Simulation summary

r2SCAN+U run on BaMgMnF7 in P21/c, (010) face, outermost layer F, subsurface F (out of 3 F), 2 F (out of 3 F) and Mg, from the bulk band edges finished: ionization potential (IP) = 8.24 eV
r2SCAN run on KAlAs2O7 in P-1, (010) face, outermost layer a half-occupied layer of K2O2, subsurface AsO, from the bulk band edges finished: ionization potential (IP) = 6.73 eV
r2SCAN run on Na5VO5 in Pbcm, (010) face, outermost layer O, subsurface O and 3 Na, from the bulk band edges finished: ionization potential (IP) = 4.59 eV
r2SCAN run on AgAlSeS in Cc, (010) face, outermost layer S, subsurface Al, from the bulk band edges finished: ionization potential (IP) = 6.18 eV
HSE06 run on PbF4 in I4/mmm, (001) face, outermost layer F, subsurface PbF2, from the bulk band edges finished: ionization potential (IP) = 12.27 eV
HSE06 run on chalcopyrite AgAlS2 in I-42d, (101) face, outermost layer S, subsurface Al, from the bulk band edges finished: ionization potential (IP) = 6.96 eV
r2SCAN run on Mg2TaN3 in Cmc21, (010) surface, ending in Mg2TaN3 over Mg2TaN3, from the bulk band edges finished: ionization potential (IP) = 4.58 eV
HSE06 run on clinopyroxene CaFeGe2O6, (010) face, outermost layer 2 O, subsurface Ca, from the bulk band edges finished: ionization potential (IP) = 5.24 eV
HSE06 run on BaCu2S2 in I4/mmm, (103) surface, ending in Cu over S, from the bulk band edges finished: ionization potential (IP) = 4.43 eV
HSE06 run on CuInSiTe4 in I-4, (001) face, outermost layer Si, subsurface 2 Te, from the bulk band edges finished: ionization potential (IP) = 5.67 eV
HSE06 run on BaTe2O6 in Cmcm, (010) surface, ending in Ba over O and 4 O, from the bulk band edges finished: ionization potential (IP) = 3.87 eV
r2SCAN run on BaVO2(AsO4) in P21/c, (010) face, outermost layer O, subsurface Ba, from the bulk band edges finished: ionization potential (IP) = 6.89 eV
HSE06 run on ordered BeSe0.5S0.5 in I-42d, (102) face, outermost layer Be2SeS, subsurface Be2SeS, from the bulk band edges finished: ionization potential (IP) = 6.73 eV
HSE06 run on Ge(TeO3)2 in P21/c, (010) surface, ending in O over O, TeO and Ge, from the bulk band edges finished: ionization potential (IP) = 9.02 eV
HSE06 run on Gd2WO6 in P212121, (001) face, outermost layer O, subsurface O, O and W, from the bulk band edges finished: ionization potential (IP) = 8.71 eV
HSE06 run on Cs2PaF7 in C2/c, (10-1) face, outermost layer F, subsurface Cs, from the bulk band edges finished: ionization potential (IP) = 8.73 eV